Formula & System & Theory & Zero-point contribution to the activation barrier measured from the adsorbed reactant [eV] & ΔE$_{ZPE}$ of the transition state vs. separated reactants [eV] & Zero-point vibrational energy (ZPVE) correction to the pre-reaction adsorption energy [eV] \\
\hline
Cl/Si(100)-(2×1) with Cl-Si-Si-Cl dimers & etch step (*Si)2(*SiCl)SiCl + Br2(g) → (*Si)2SiBrCl + *SiBrCl (Br2 breaking the Si-Si dimer bond), 1.18 nm² supercell & r2SCAN+rVV10 & -0.01 & 0.00 & 0.01 \\